Calculated properties

We ran binary-encounter-Bethe (BEB) theory on Hartree-Fock orbitals with an ωB97M-V threshold on gaseous Al(NEt2) (name: (diethylamido)aluminium) (remark: this method missed its lab check) and found that its total electron-impact ionization cross section at the peak is 16.3 Å².
When gaseous IrMe3 (name: trimethyliridium) is calculated with binary-encounter-Bethe (BEB) theory on G0W0 levels//ωB97X-D3(BJ) (remark: not checked against measurements), the total electron-impact ionization cross section at the peak is 18.7 Å² and the electron energy at the ionization cross section maximum is 68 eV.